{"formula": "V_O–H complex near the a-HfO₂/a-InGa₃Zn₂O₈ interface", "case": "2.0 Å into the amorphous HfO2 from interface 1", "xc": "r²SCAN", "remark": "one site in one model; includes a wider rearrangement of the stack; a lower structure may be missing; the passivant doesn't stay bonded at the defect; binding against interstitial H probably comes from the glass's unlike sites, not an attraction; not checked against measurements", "Eb(H) referenced to H interstitial 3.8 Å inside a-HfO₂, bound > 0, EF = midgap of a-InGa₃Zn₂O₈ [eV]": 0.54}
{"formula": "an O vacancy with added H near the interface of amorphous HfO2 on amorphous SiO2", "case": "1.2 Å into the amorphous HfO2 from interface 1", "xc": "HSE06", "remark": "one site in one model; a nearby site is lower; a lower state of another sort isn't counted; a lower structure may be missing; the passivant doesn't stay bonded at the defect; includes a wider rearrangement of the stack; not checked against measurements", "binding energy (positive if bound) relative to interstitial H 3.8 Å into the amorphous HfO₂, Fermi level at the VBM of amorphous HfO₂ [eV]": -0.03, "Eb (positive if bound) vs. interstitial H 3.8 Å into amorphous HfO₂, EF at mid-gap of amorphous HfO₂ [eV]": -0.03}